Simulation summary

[PET-OMat-S (machine-learned potential)] In2HfBr2I4 (C2/m) (remark: without LO-TO splitting): ω_max(Γ) = 192 cm^-1
[DFT-PBEsol] RhAlCu4 (P4/mmm) (remark: without LO-TO splitting): ω_max(Γ) = 313 cm^-1
[PET-OMat-S (machine-learned potential)] Cs2AuInH6 (Cm) (remark: without LO-TO splitting): ω_max(Γ) = 2025 cm^-1
[DFT-PBEsol] Mg3Sc3Rh2 (P-62m) (remark: without LO-TO splitting): ω_max(Γ) = 290 cm^-1
[DFT (r2SCAN)] Cd3Hg2SeTe4 (R3m), -1.6% biaxial strain in the (10-10) plane (remark: without LO-TO splitting): ω_max(Γ) = 168 cm^-1
[DFT-PBEsol] KO2F2 (C2/m) (remark: without LO-TO splitting): ω_max(Γ) = 1613 cm^-1
[HSE12s] BaBi2O4 (Cmcm) (remark: without LO-TO splitting): ω_max(Γ) = 539 cm^-1
[DFT-PBEsol] Ru3Zn (P4/mmm), lattice parameters set to Co3Zn values (remark: without LO-TO splitting): ω_max(Γ) = 381 cm^-1
[PET-OMAD-S+D3(BJ) (machine-learned potential)] ZrSe5 (Cmcm), -1.6% uniaxial strain along [001] (remark: without LO-TO splitting): ω_max(Γ) = 299 cm^-1
[DFT-PBEsol] MgHg2S3 (P3m1) (remark: without LO-TO splitting): ω_max(Γ) = 353 cm^-1
[hybrid DFT (HSE06)] BaNi2Sn2O7 (I4/mmm) (remark: not the ground state; without LO-TO splitting): ω_max(Γ) = 742 cm^-1
[rVV10] SeF4 (P21), at a pressure of 2 GPa (remark: without LO-TO splitting): ω_max(Γ) = 663 cm^-1
[vdW-DF-C09] Zr2S3Te (P3m1) (remark: without LO-TO splitting): ω_max(Γ) = 335 cm^-1
[DFT (r2SCAN)] NaInW2O8 (P-3m1) (remark: without LO-TO splitting): ω_max(Γ) = 1014 cm^-1
[DFT (r2SCAN)] Mo2IrRh (P4/mmm), +2.4% equibiaxial strain in (001), other strain components zero (remark: doubtful: differences from other cells or methods may come from unequal k-meshes, smearings or other settings; without LO-TO splitting): ω_max(Γ) = 177 cm^-1
[DFT (r2SCAN)] HfPdGeSi (Pmn21), lattice parameters set to TiPdGeSi values (remark: without LO-TO splitting): ω_max(Γ) = 395 cm^-1
[DFT (r2SCAN)] Co5Ir (C2/m) (remark: doubtful; without LO-TO splitting): ω_max(Γ) = 284 cm^-1
[hybrid DFT (HSE06)] Rb3TeF (Pm-3m), +1% equibiaxial strain in (001) (remark: without LO-TO splitting): ω_max(Γ) = 183 cm^-1
[DFT-PBEsol] Mo2TiSi3 (Amm2) (remark: without LO-TO splitting): ω_max(Γ) = 396 cm^-1
[r2SCAN+D3(BJ)-ATM] K2YO6Br (Fm-3m), on the lattice of K2YO6I (remark: without LO-TO splitting): ω_max(Γ) = 670 cm^-1
[DFT-PBEsol] BaZnO2 (Cmcm) (remark: without LO-TO splitting): ω_max(Γ) = 632 cm^-1
[DFT (r2SCAN)] ZnMoN2 (P63mc), +3% biaxial strain in the (10-10) plane (remark: without LO-TO splitting): ω_max(Γ) = 787 cm^-1
[HSEsol] MgCdZnTe3 (R3m) (remark: without LO-TO splitting): ω_max(Γ) = 270 cm^-1
[DFT-PBEsol] Ga2Al3N3P2 (R3m), at 2.5 GPa (remark: without LO-TO splitting): ω_max(Γ) = 703 cm^-1